Computed values

formula  space group  system  functional  remark  result
barium indium selenide BaIn4Se7  Pc, no. 7  (001)-oriented surface  r2SCAN+rVV10  may be polar  surface energy σ 0.45 J m⁻²
Li2CaSiS4  I-42m, no. 121  -  r2SCAN, of the electrons alone, at long wavelengths  -  birefringence Δn 0.005; refraction index 2.125
stannite-type Cu2HgSiTe4  -  gap: own, wavelength: 193, period: 100, width: 30, height: 150  r2SCAN+rVV10, with independent particles  -  film refractive index at 193 nm 1.65; 193 nm k value of the film 2.05
silver zinc indium selenide AgZnInSe3  C2221, no. 20  -  DFT-HSE06  -  magnetic moment 0.00 μB/atom
zircon-type NdVO4  -  -  DFT-r2SCAN  -  ΔE_f -3.25 eV per atom
SrPd2Zn3 intermetallic  P6/mmm, no. 191  -  anisotropic Eliashberg theory in r2SCAN  -  r2SCAN superconducting critical temperature from the anisotropic Eliashberg equations with any spin–orbit coupling (SOC) correction applied 0.3 K
LiGaTeS  Pna21  temperature: 300  r2SCAN+rVV10  -  κ_L,c(300 K) from DFT (r2SCAN) + phonon BTE 5.12 W m⁻¹ K⁻¹
LiGeSbTe3  P3m1, no. 156  -  DD-r2SCANH with spin-orbit coupling  -  minimum direct energy gap less the fundamental gap with the dielectric-dependent hybrid DD-r²SCANH 0.11 eV
B2 MnNi  -  (210)-oriented surface  DFT-r2SCAN  -  surface energy σ 2.21 J m⁻²
PbHgSe  Cmme  wavelength: 555, thickness: 200  DFT-r2SCAN  -  b* -8; chroma in the L*a*b* color space 8; solar absorptance of a flat surface 50 %; visible light transmission (VLT) at 200 nm film thickness 0.00 %; hyperbolic bandwidth 0.00 eV; reflectivity difference ΔR between polarisations at λ = 555 nm 4 points
Cd2OTe  I-42d, no. 122  -  DFT-r2SCAN  without scattering by electrons  a-axis lattice thermal conductivity at 300 K (r2SCAN, phonon BTE) 2.43 W m⁻¹ K⁻¹; κ_ph(300 K) parallel to b from the Peierls–Boltzmann equation at the r²SCAN level 2.43 W m⁻¹ K⁻¹; κ_L,c(300 K) from DFT (r2SCAN) + phonon BTE 2.34 W m⁻¹ K⁻¹; average LTC at 300 K excluding isotope scattering, from r2SCAN Boltzmann transport calculations 2.43 W m⁻¹ K⁻¹; maximum directional lattice thermal conductivity at 300 K from the Boltzmann transport equation with r2SCAN 2.43 W m⁻¹ K⁻¹
Pb3(BO3)2  C2/m  -  r2SCAN+rVV10  -  magnetic moment 0.00 μB/atom
niobium molybdenum boride Nb2MoB2  P4/mbm, no. 127  gap: HSE06  an index that was given by hand  with an index that was given by hand  mask's best-focus shift between two pitches 8.6 nm; thickness for OD 3 at 193 nm 43 nm; contrast for dense lines and spaces on the mask 92.9 %; film refractive index at 193 nm 1.62; 193 nm k value of the film 2.47
Sc3Ni2In3 intermetallic  P-62m, no. 189  (20-21)-oriented surface, no spin  DFT-r2SCAN  -  surface energy σ 1.30 J m⁻²
Nd2IrAg intermetallic  P21/m, no. 11  -  DFT-r2SCAN  -  D_calc 9.86 g/cm3; E_hull (compound itself excluded from the hull) -5 meV per atom; density of states at the Fermi energy 0.68 per eV per atom
Sr3Si2As4  C2/c, no. 15  -  DFT-HSE06  -  theoretical bandgap energy 1.54 eV
BaPd4Sn2 intermetallic  I4/mcm, no. 140  -  DFT-r2SCAN  -  D_calc 9.04 g/cm3; E_hull (compound itself excluded from the hull) -4 meV per atom; cohesion energy 4.21 eV per atom; density of states at the Fermi energy 0.42 per eV per atom
barium bismuth antimonide BaBiSb  P21/m, no. 11  -  DFT-r2SCAN  -  magnetic moment 0.00 μB/atom
indium aluminum phosphide In2AlP3  Imm2, no. 44  -  a fit to the RPA's screening (on r2SCAN's bands)  -  inverse screening length 1.20 Å⁻¹
β-CdIn2Se4  I-4, no. 82  -  derived from AMSET without the carriers' screening of phonons (r2SCAN's bands fitted to HSE06's, with spin-orbit coupling), and from the phonons' Boltzmann equation (r2SCAN+rVV10)  -  maximum n-type thermoelectric figure of merit at 900 K (κ_L scaled from 300 K) 0.337
defect chalcopyrite CdGa2Se4  -  -  DFT-r2SCAN  -  ΔE_f -0.75 eV per atom
BaCuVO3(PO4)  Pnma  -  r2SCAN+U  -  shear modulus μ 38 GPa; Young's modulus E 99 GPa
magnesium manganese selenide Mg3MnSe4  P-43m, no. 215  -  DFT-HSE06  -  theoretical bandgap energy 3.30 eV
Fe2(SO4)3  P21/c  -  DFT-HSE06  the magnetic order is undecided  magnetic moment 0.00 μB/atom